As measured, Xe (solid, Fm-3m) has a band gap of 9.3 eV (55 K). At the HSE06 level, hcp Xe (space group P6₃/mmc) shows a calculated minimum direct energy gap of 7.40 eV, a calculated E_gap with SO coupling of 6.93 eV and a calculated minimum direct band gap with spin-orbit coupling of 6.93 eV.

According to r²SCAN, BaAuGa₂ (space group R3̄m) has an Im ε_inter at ħω = 3 eV of 8.5 and an Im ε_inter at ħω = 5 eV of 7.2.